| Crystal | System | Method | Remark | Result |
|---|---|---|---|---|
| (101) surface of α-cristobalite SiO₂ with OCH₃ at a coverage of 4.9 nm⁻² | surface O atom (bonded to Si, and to Ga of the adsorbate; 1.3 Å below the adsorbate-free surface's top heavy atom) beside reacted GaMe3 (split into C2H6Ga (on O) and C2H6 (with CH3 from the slab, with no bond to the surface)), θ = 0.61 nm⁻² | r²SCAN+rVV10 | other products may be lower | length of the O–Si bond 1.59 angstrom; length of the O-Ga bond to the adsorbed species 1.84 angstrom |
| zincblende Si₀.₅Ge₀.₅ | P_Ge–Oᵢ pair, ordered phase of the alloy, net charge +1, Cs point symmetry | PBEsol at r²SCAN's lattice | - | O-Si bond distance at the defect in the 64-site cell with one k-point 1.616 angstrom; ⟨d(P–Si)⟩ (defect P, 4 neighbors, 64-site cell, 1 k-point) 2.338 angstrom |